Simulation summary

Cu3Si [I4/mmm], (100) face, 3.6 Å film; DFT-PBE; density of states within about 0.2 eV of the Fermi level 0.376 states/eV per atom
CsCl-type SiCo [Pm-3m]; WC; density of states within about 0.2 eV of the Fermi level 0.879 states/eV per atom; mean Fermi velocity 2.528 10⁵ m/s; spin polarisation near the Fermi level -55.42 %; largest spin moment on one atom 0.535 μB